Simulation summary

Calculations on monoclinic (P21/c) Hf0.25Zr0.75O2 with uncompensated vacancies on 4.69% of the O sites (stress-free, one quasi-random Zr24Hf8O61 cell) with r2SCAN meta-GGA (remark: not checked against measurements) yield an E − E_Pca2_1 of -43.2 meV per formula unit. Calculations on charge-compensated Mo-doped monoclinic HfO2 (P21/c) with Mo on 12.5% of the metal sites and metal vacancies on 6.25% of the metal sites (fully relaxed, single Hf26Mo4O64 SQS) with DFT-LDA (remark: not checked against measurements) yield an E − E_Pca2_1 of -50.9 meV per formula unit.